Compound  Symmetry  System  Theory  Remark  Result
W3N  P6322, #182  -  PBEsol  -  ΔHf -0.14 eV/atom
HfTa2WO10  P4mm, #99  -  r2SCAN  without LO-TO splitting  highest phonon wavenumber at q = 0 (without LO–TO splitting) 1032 cm^-1
ZrPtSTeSe2  Cm  -  MS-PBEl  doubtful: it includes the strain energy of another functional's geometry  energy relative to the composition-weighted average of ZrPtSSe3 and ZrPtSTe3 in their Pm forms 26.26 meV per atom
ZrTa3Si4Te4  I4mm, #107  -1.2% (001) biaxial strain  GAM  -  density of electronic states g(E) within roughly 0.4 eV on either side of the Fermi level 0.389 states/eV per atom